First-principles data

Within r2SCAN, YGa6Al5 (space group Cmmm) is found to have a ΔEf of -0.06 eV atom⁻¹.
Within r2SCAN, Pd6ZnSb (space group P4/mmm) is found to have a ΔEf of -0.37 eV atom⁻¹.
Within r2SCAN+rVV10, LiTl2SnI5 (space group Cmc21) is found to have a ΔEf of -0.81 eV atom⁻¹.
Within r2SCAN, HfZr2Fe3 (space group P4/mmm) is found to have a ΔEf of -0.06 eV atom⁻¹.
Within r2SCAN, Mg5Ir (space group C2/m) is found to have a ΔEf of -0.18 eV atom⁻¹.
Ba3Ag2In9 (space group Immm) was studied in r2SCAN, where its ΔEf equals -0.46 eV atom⁻¹.
Within r2SCAN, Rb2Cd2TeO6 (space group C2/m) is found to have a ΔEf of -1.46 eV atom⁻¹.
Within r2SCAN, TiRhCu (space group C2/c) is found to have a ΔEf of -0.50 eV atom⁻¹.
Within r2SCAN, LaCo6Ge6 (space group P6/mmm) is found to have a ΔEf of -0.11 eV atom⁻¹.
Ni2In-type calcium fluoride (space group P63/mmc) was studied in r2SCAN, where its ΔEf equals -4.05 eV atom⁻¹. Experiment gives CaF2 (fluorite, Fm-3m) a formation enthalpy of -1228 kJ/mol, or -4.2425 eV/atom (298.15 K).
Within r2SCAN, V12PtSn3 (space group Pmmm) is found to have a ΔEf of -0.20 eV atom⁻¹.
Within r2SCAN+rVV10, Rb2Tl2GeO4 (space group P21/m) is found to have a ΔEf of -1.53 eV atom⁻¹.